PBEsol on r²SCAN geometries run on B substituted at the Zr position in non-crystalline Ru50Zr50, mean over sites (remark: not checked against measurements; a learned potential made the glass; only 1 site gave a value; sites were chosen for an easy hop of the host's atom) finished: barrier to hop into a neighbouring Zr vacancy = 0.37 eV
PBEsol on r²SCAN geometries run on B on Zr's site in amorphous Zr41Si11N48, mean over sites (remark: not checked against measurements; a learned potential made the glass; some hops don't start from their lowest state; sites were chosen for an easy hop of the host's atom) finished: barrier to hop into a neighbouring Zr vacancy = 1.26 eV